Simulation summary

Q: What does transition-state theory on rev-vdW-DF2//r²SCAN+rVV10 give for the reaction O-H* + Ru(cymene)(chd) → O-Ru(chd)(cymene·H)* (Ru(cymene)(chd) = (1,3-cyclohexadiene)(p-cymene)ruthenium) at a full inhibitor layer of (dimethylamino)trimethylsilane (bound by SiMe3(NMe2) + H* → SiC3H9* + C2H7N; 0.7 per nm²) on methylated a-SiO₂ (SiOCH model) with 2.8 Si-CH₃ and 1.4 OH per nm² (surface cell area 1.45 nm², p = 10 Pa) (remark: not checked against measurements; an unconfirmed saddle; one patch of a glass that a learned potential made; the slab may have a lower form; with estimated vibrations)?
A: The log10 of the first-order rate constant for reaction of the adsorbed species, in s⁻¹, at 250 °C is -8.5.

Q: What does transition-state theory on rev-vdW-DF2//r²SCAN+rVV10 give for the reaction Ru(C6H6)(chd) → Ru(C6H6)* + chd (Ru(C6H6)(chd) = (benzene)(1,3-cyclohexadiene)ruthenium) at a full inhibitor layer of acetic acid (bound by AcOH + NH2* → C2H3O2* + NH3; 4.3 per nm²), less one molecule per cell, on non-crystalline Si₃N₄ with 4.3 surface NH₂ and 4.3 surface NH per square nanometer (surface cell area 1.16 nm², p = 10 Pa) (remark: not checked against measurements; from a constrained structure, not a true saddle; its edge-sharing tetrahedra may be unusually reactive; one patch of a glass that a learned potential made; the constraint may raise the top; the slab has a lower form; with estimated vibrations)?
A: The log10 of the first-order rate constant for reaction of the adsorbed species, in s⁻¹, at 250 °C is -19.9.